Simulation summary

compound	space group	case	functional	remark	result
aluminum antimonide	No. 216	-	PBEsol	-	highest Γ-point phonon frequency of the simulation cell 336.1 cm⁻¹
AlGa3Sb4	No. 215	-	PET-MAD-S 1.6 (machine-learned potential)	-	highest Γ-point phonon frequency of the simulation cell 311.6 cm⁻¹; energy of mixing ΔE_mix (reference states: GaSb and AlSb, both in space group F-43m) 4.061 meV per atom
3C-SiC	F-43m	-	MACE-MPA-0 (machine-learned potential)	-	highest Γ-point phonon frequency of the simulation cell 813.7 cm⁻¹; mixing energy relative to C and Si in the Fd-3m structure -277.9 meV per atom
ZnCdHg2S4	No. 111	-	optB88-vdW	-	highest Γ-point phonon frequency of the simulation cell 284.1 cm⁻¹
BaSrMn2O6	No. 187	-	MACE-MPA-0 (machine-learned potential)	not the ground state	highest Γ-point phonon frequency of the simulation cell 650.0 cm⁻¹
GaB3Sb3P	R3m	-	PBEsol	-	highest Γ-point phonon frequency of the simulation cell 590.5 cm⁻¹; energy of mixing ΔE_mix (reference states: GaB3P4 and GaB3Sb4, both in space group P-43m) 70.22 meV per atom
LiNbO3-type zinc metagermanate	No. 161	-	PBEsol	-	highest Γ-point phonon frequency of the simulation cell 713.1 cm⁻¹
Hg2TeSe	No. 115	-	PBE	-	highest Γ-point phonon frequency of the simulation cell 145.0 cm⁻¹; energy of mixing ΔE_mix (reference states: HgSe and HgTe, both in space group F-43m) 10.88 meV per atom
Mg3As2P4	No. 215	-	PET-MAD-S 1.6 (machine-learned potential)	-	highest Γ-point phonon frequency of the simulation cell 344.3 cm⁻¹
SrCaTiSnO6	No. 47	-	rigid-ion Morse (force field)	-	highest Γ-point phonon frequency of the simulation cell 824.3 cm⁻¹
Sb4SeS3Te2	Pm	-	r²SCAN+rVV10	-	highest Γ-point phonon frequency of the simulation cell 273.5 cm⁻¹; energy of mixing ΔE_mix (reference states: Sb2Se2Te and Sb2S2Te, both in space group R-3m) -6.823 meV per atom
BaSrZr2O6	R3m	-	r²SCAN	-	highest Γ-point phonon frequency of the simulation cell 826.7 cm⁻¹
HfTi3O8	No. 71	-	PBEsol	-	highest Γ-point phonon frequency of the simulation cell 801.3 cm⁻¹
HfNbS4	-	sheet	PBE	-	highest Γ-point phonon frequency of the simulation cell 366.6 cm⁻¹
Eu4Cl5F3	No. 215	-	SevenNet-l3i5 (machine-learned potential)	-	highest Γ-point phonon frequency of the simulation cell 240.5 cm⁻¹
Cd4SeS3	No. 215	-	PBEsol	-	highest Γ-point phonon frequency of the simulation cell 277.3 cm⁻¹; energy of mixing ΔE_mix (reference states: CdSe and CdS, both in space group F-43m) 4.499 meV per atom
Mg2SeS	No. 123	-	AM05	-	highest Γ-point phonon frequency of the simulation cell 258.3 cm⁻¹; energy of mixing ΔE_mix (reference states: MgS and MgSe, both in space group Fm-3m) 21.45 meV per atom
Li4S3O	No. 156	-	MACE-MPA-0 (machine-learned potential)	-	highest Γ-point phonon frequency of the simulation cell 674.9 cm⁻¹
Sn2Pb2SeS3	No. 123	-	LDA	-	highest Γ-point phonon frequency of the simulation cell 134.3 cm⁻¹
Mg2TiGeO6	No. 146	-	PBEsol	-	highest Γ-point phonon frequency of the simulation cell 685.2 cm⁻¹; energy of mixing ΔE_mix (reference states: MgGeO3 and MgTiO3, both in space group R32) 4.602 meV per atom
germanium monosulfide	-	ultrathin sheet	SevenNet-l3i5 (machine-learned potential)	-	highest Γ-point phonon frequency of the simulation cell 267.5 cm⁻¹
niobium oxide arsenate	No. 62	-	SevenNet-0+D3(BJ) (machine-learned potential)	-	highest Γ-point phonon frequency of the simulation cell 1021 cm⁻¹
BaSrCu4O4	No. 119	-	SevenNet-0 (machine-learned potential)	-	highest Γ-point phonon frequency of the simulation cell 544.8 cm⁻¹; energy of mixing ΔE_mix (reference states: SrCu2O2 and BaCu2O2, both in space group I41/amd) 9.514 meV per atom
Te5Se	C2	-	PET-OMAD-S+D3(BJ) (machine-learned potential)	-	highest Γ-point phonon frequency of the simulation cell 130.4 cm⁻¹
NaAgRe2O8	No. 82	-	PBEsol	-	highest Γ-point phonon frequency of the simulation cell 939.6 cm⁻¹; energy of mixing ΔE_mix (reference states: AgReO4 and NaReO4, both in space group I41/a) 0.092 meV per atom; orientationally averaged effective hole mass (harmonic average) 4.966 m_0
Al3BN4	No. 215	-	rev-vdW-DF2	-	highest Γ-point phonon frequency of the simulation cell 756.9 cm⁻¹; energy of mixing ΔE_mix (reference states: BN and AlN, both in space group F-43m) 219.7 meV per atom
rhombohedral LaAlO3	R-3c	-	PBE	-	highest Γ-point phonon frequency of the simulation cell 727.1 cm⁻¹
Ag2Ga2Se3S	C2	-	MACE-MPA-0 (machine-learned potential)	-	highest Γ-point phonon frequency of the simulation cell 298.2 cm⁻¹; energy of mixing ΔE_mix (reference states: AgGaS2 and AgGaSe2, both in space group I-42d) 5.718 meV per atom
Ge2TeS	No. 6	-	MACE-MPA-0 (machine-learned potential)	-	highest Γ-point phonon frequency of the simulation cell 213.0 cm⁻¹; energy of mixing ΔE_mix (reference states: GeTe and GeS, both in space group R3m) 20.37 meV per atom
HfSnS4	No. 10	-	rVV10	-	highest Γ-point phonon frequency of the simulation cell 318.2 cm⁻¹; energy of mixing ΔE_mix (reference states: HfS2 and SnS2, both in space group P-3m1) 57.38 meV per atom
Mg4SnPbP4	I-42m	-	MACE-MPA-0 (machine-learned potential)	-	highest Γ-point phonon frequency of the simulation cell 261.2 cm⁻¹
ScAl3N4	No. 221	-	r²SCAN	-	highest Γ-point phonon frequency of the simulation cell 733.1 cm⁻¹; energy of mixing ΔE_mix (reference states: ScN and AlN, both in space group Fm-3m) 192.8 meV per atom